Calculated properties

formula  symmetry  method  result
Na2YbWO4(PO4)  Ibca, #73  DFT-r2SCAN  distance between the nearest phosphorus and oxygen atoms 1.53 angstrom; distance between the nearest tungsten and oxygen atoms 1.77 angstrom; distance between the nearest ytterbium and oxygen atoms 2.24 angstrom; distance between the nearest sodium and oxygen atoms 2.27 angstrom
CaLa2Mn3O9  P-3c1, #165  r2SCAN+U  distance between the nearest manganese and oxygen atoms 1.95 angstrom; distance between the nearest calcium and oxygen atoms 2.38 angstrom; distance between the nearest lanthanum and oxygen atoms 2.44 angstrom
strontium chromate (SrCrO4)  I41/amd, #141  DFT-r2SCAN  distance between the nearest chromium and oxygen atoms 1.64 angstrom; distance between the nearest strontium and oxygen atoms 2.54 angstrom
MgIn2Al  I-4m2, #119  DFT-r2SCAN  distance between the nearest indium and aluminum atoms 3.08 angstrom; distance between the nearest magnesium and indium atoms 3.08 angstrom
SRO (SrRuO3)  C2/m, #12  DFT-r2SCAN  distance between the nearest ruthenium and oxygen atoms 1.88 angstrom; distance between the nearest strontium and oxygen atoms 2.55 angstrom
Sc5Zr  Cm, #8  DFT-r2SCAN  minimum Sc–Sc interatomic distance 3.18 angstrom; distance between the nearest scandium and zirconium atoms 3.19 angstrom
GaSnSe  R-3m  r2SCAN+rVV10  distance between the nearest gallium and selenium atoms 2.55 angstrom; distance between the nearest gallium and tin atoms 2.62 angstrom
Y6In5Sn  Immm, #71  DFT-r2SCAN  distance between the nearest yttrium and indium atoms 3.22 angstrom; distance between the nearest yttrium and tin atoms 3.23 angstrom
K2AgH3  Cmce, #64  DFT-r2SCAN  distance between the nearest silver and hydrogen atoms 1.84 angstrom; distance between the nearest potassium and hydrogen atoms 2.73 angstrom
MoOs3  P63/mmc, #194  DFT-r2SCAN  distance between the nearest molybdenum and osmium atoms 2.70 angstrom; minimum Os–Os interatomic distance 2.70 angstrom
La2Ga3Si2  C2/m, #12  DFT-r2SCAN  minimum Si–Si interatomic distance 2.35 angstrom; distance between the nearest gallium and silicon atoms 2.69 angstrom; distance between the nearest lanthanum and gallium atoms 3.11 angstrom
TaPt8Ga2  C2/m, #12  DFT-r2SCAN  distance between the nearest platinum and gallium atoms 2.53 angstrom; distance between the nearest tantalum and platinum atoms 2.70 angstrom